Computed values

crystal	space group	functional	arithmetic mean of the Voigt and Reuss shear moduli [GPa]	modulus of elasticity (Hill average) [GPa]	maximum zone-centre phonon frequency ω_max of the modelled cell [1/cm]	VRH Poisson's ratio	longitudinal wave speed cL in a polycrystal [km/s]	isotropic aggregate VS [km/s]
Fe3Pd4Ni2	No. 12	EAM (force field)	46.30	127.1	242.4	0.373	4.769	2.148